First-principles data

We ran PBEsol on Ta3NbS10 in P1 and found that its energy of mixing ΔE_mix (reference states: Ta2S5 and Nb2S5, both in space group C2/c) is -0.229 meV atom⁻¹.
We ran LDA on Nb1 S5 Ta1 in C2 (remark: doubtful: it includes the strain energy of another functional's geometry) and found that its energy of mixing ΔE_mix (reference states: Ta2S5 and Nb2S5, both in space group C2/c) is -1.280 meV atom⁻¹.